First-principles data

compound	symmetry	theory	mean atomic volume [A^3/atom]
LiBaP	Cmcm	DFT (PBEsol)	24.7
rhombohedral O12 Sb6 W1	R-3	MACE-MPA-0 (machine-learned potential)	17.5